| compound | case | functional | remark | vacancy-mechanism activation energy referenced to Ni self-diffusion, ΔEm − Eb with Eb positive for attraction [eV] |
|---|---|---|---|---|
| substitutional W on the Ni site in amorphous Ni50Zr50 | averaged over sites | r²SCAN | this method missed its lab check; a learned potential made the glass; only 1 site gave a value; sites were chosen for an easy hop of the host's atom | 0.20 |
| substitutional Re on the Ni site in amorphous Ni55W45 | averaged over sites | PBEsol on r2SCAN geometries | the same calculation in r2SCAN missed its lab check; a learned potential made the glass; only 1 site gave a value; sites were chosen for an easy hop of the host's atom | 0.05 |
| substitutional Zn on the Ni site in amorphous Ni50Ta50 | averaged over sites | RPBE on r2SCAN geometries | the same calculation in r2SCAN missed its lab check; a learned potential made the glass; only 2 sites gave a value; sites were chosen for an easy hop of the host's atom | -0.01 |